Computed values

ordered Zr0.25Ti0.75O2 (space group C222) by DFT-PBE → average volume per atom 12.4 Å³ per atom
FeCo4Ni3 (space group P3m1) by MEAM (force field) → bulk modulus B_0 208 GPa